Within HSE06-D3(BJ)//r²SCAN+rVV10, the reaction O-H* + Ta(NtBu)(NMe2)3 → O-Ta(NtBu)(NMe2)2* + HNMe2 (first ligand exchange) on α-cristobalite SiO2(101) at a hydroxyl coverage of 4.9 nm⁻² (one OH per silanol Si) (lateral cell size 1.63 nm²) (remark: r2SCAN+rVV10 missed its lab check on barriers; a barrierless path may exist; a lower path may exist) is found to have an activation barrier (from the adsorbed state) of 0.13 eV, a transition-state energy (relative to the separated reactants) of -1.11 eV, a reverse barrier (from the adsorbed products) of 1.30 eV and an overall barrier (largest rise from any state to a later one, desorption included) of 0.86 eV.